[WC] Al3Y2LaO9 [P-3m1, No. 164]: harmonic mean of the directional hole effective masses = 0.803 m0
[SCAN] Zr3Sn3N8 [R-3m]: harmonic mean of the directional hole effective masses = 0.449 m0
[GGA-PBEsol] Al2Ga2In2SbAs5 [C2, No. 5] (remark: doubtful: the gap is so narrow that the bands may be inverted): harmonic mean of the directional hole effective masses = 0.063 m0
[GGA-PBEsol] MnCdBrCl3, sheet (remark: doubtful): harmonic mean of the directional hole effective masses = 1.329 m0
[GGA-PBEsol] zircon (ZrSiO4): harmonic mean of the directional hole effective masses = 2.373 m0
[PBE+D3] GaAlTe2 [P3m1]: harmonic mean of the directional hole effective masses = 0.286 m0
[GGA-PBE] NaLaHf2O6 [Imm2]: harmonic mean of the directional hole effective masses = 1.935 m0
[r²SCAN] InSc2N3 [Immm, No. 71] (remark: doubtful): harmonic mean of the directional hole effective masses = 0.594 m0